DFT results

Within r²SCAN+rVV10, BPSe2S2 (C2, No. 5) is found to have a density of 3.11 g/cc and an energy of cohesion of 3.79 eV/atom. Within r2SCAN meta-GGA, Zn2ThGe4O12 (P4/nbm) is found to have a density of 5.97 g/cc, an E_hull (compound itself excluded from the hull) of 34 meV atom⁻¹ and an energy of cohesion of 5.22 eV/atom. TiRhAs (Pnma, No. 62) was studied in r²SCAN+rVV10, where its density equals 8.43 g/cc, its energy of cohesion equals 5.58 eV/atom and its DOS at the Fermi level equals 0.14 per eV per atom. Within r²SCAN+D4, ZnPoO3 (R3c, No. 161) is found to have a density of 8.25 g/cc and an E_hull (compound itself excluded from the hull) of 47 meV atom⁻¹. Within r2SCAN meta-GGA, KNaCaH4 (P4/nmm) is found to have a density of 1.42 g/cc and an energy of cohesion of 2.30 eV/atom. Within r²SCAN+D4, germanium diiodide (GeI2) (Pmmn, No. 59) is found to have a density of 4.95 g/cc. Within r2SCAN meta-GGA, LiCu2P (P-3m1, No. 164) is found to have a density of 5.30 g/cc, an E_hull (compound itself excluded from the hull) of 47 meV atom⁻¹, an energy of cohesion of 3.52 eV/atom and a DOS at the Fermi level of 0.09 per eV per atom. Y2Pd2In (P4/mbm) was studied in r2SCAN meta-GGA, where its density equals 7.63 g/cc, its E_hull (compound itself excluded from the hull) equals -12 meV atom⁻¹, its energy of cohesion equals 4.69 eV/atom and its DOS at the Fermi level equals 0.51 per eV per atom. Within r2SCAN meta-GGA, orthorhombic ruthenium diboride is found to have a density of 7.58 g/cc, an E_hull (compound itself excluded from the hull) of -14 meV atom⁻¹, an energy of cohesion of 6.54 eV/atom and a DOS at the Fermi level of 0.18 per eV per atom. Experiment gives RuB2 (Pmmn) a density of 7.567 g/cm³ (X-ray). Ag11Bi (C2/m, No. 12) was studied in DFT (PBEsol), where its density equals 10.84 g/cc and its DOS at the Fermi level equals 0.26 per eV per atom. Within r2SCAN meta-GGA, Sc2Co3Cu (R-3m, No. 166) is found to have a density of 6.51 g/cc, an E_hull (compound itself excluded from the hull) of -5 meV atom⁻¹, an energy of cohesion of 4.63 eV/atom and a DOS at the Fermi level of 0.54 per eV per atom. Within r2SCAN meta-GGA, ZnIr2Se4 (C2/m, No. 12) is found to have a density of 9.25 g/cc, an E_hull (compound itself excluded from the hull) of 144 meV atom⁻¹ and an energy of cohesion of 4.05 eV/atom. Within r²SCAN+rVV10, ScAlCO (P6_3mc, No. 186) is found to have a density of 3.60 g/cc and an energy of cohesion of 6.59 eV/atom. Within r²SCAN+rVV10, Rb2SF6 (Fm-3m, No. 225) is found to have a density of 3.55 g/cc, an E_hull (compound itself excluded from the hull) of 64 meV atom⁻¹ and an energy of cohesion of 3.40 eV/atom. BaDyCuTe3 (Cmcm, No. 63) was studied in r²SCAN+rVV10, where its density equals 6.72 g/cc and its E_hull (compound itself excluded from the hull) equals -37 meV atom⁻¹. Within r2SCAN meta-GGA, spinel lithium tetrachlorozincate is found to have a density of 2.67 g/cc, an E_hull (compound itself excluded from the hull) of -4 meV atom⁻¹ and an energy of cohesion of 3.18 eV/atom. Within DFT (PBEsol), ZrBe2 (P6/mmm, No. 191) is found to have a density of 4.54 g/cc and a DOS at the Fermi level of 0.62 per eV per atom. Experimentally, it has a density of 4.429 g/cm³ (X-ray density). Sr2BeBr6 (C2, No. 5) was studied in r²SCAN+rVV10, where its density equals 4.05 g/cc, its E_hull (compound itself excluded from the hull) equals 48 meV atom⁻¹ and its energy of cohesion equals 3.80 eV/atom. Within optB86b-vdW, ZrNbSe4 (P2/m) is found to have a density of 5.99 g/cc, an E_hull (compound itself excluded from the hull) of 45 meV atom⁻¹ and a DOS at the Fermi level of 0.43 per eV per atom. Within r2SCAN meta-GGA, KRh2Ge2 (I4/mmm, No. 139) is found to have a density of 6.36 g/cc, an energy of cohesion of 4.40 eV/atom and a DOS at the Fermi level of 0.353 per eV per atom. Within r²SCAN+rVV10, ThPtGaGe2 (I4mm, No. 107) is found to have a density of 10.98 g/cc, an energy of cohesion of 5.46 eV/atom and a DOS at the Fermi level of 0.30 per eV per atom. Nb2CBi2 (P-3m1, No. 164) was studied in r2SCAN meta-GGA, where its density equals 9.63 g/cc, its E_hull (compound itself excluded from the hull) equals 34 meV atom⁻¹, its energy of cohesion equals 5.33 eV/atom and its DOS at the Fermi level equals 0.45 per eV per atom. layered lithium niobite was studied in r2SCAN meta-GGA, where its density equals 5.75 g/cc, its E_hull (compound itself excluded from the hull) equals -116 meV atom⁻¹ and its energy of cohesion equals 6.03 eV/atom. Within r2SCAN meta-GGA, Sm2Mo2C3 (C2/m, No. 12) is found to have a density of 8.07 g/cc, an E_hull (compound itself excluded from the hull) of -45 meV atom⁻¹ and a DOS at the Fermi level of 0.23 per eV per atom.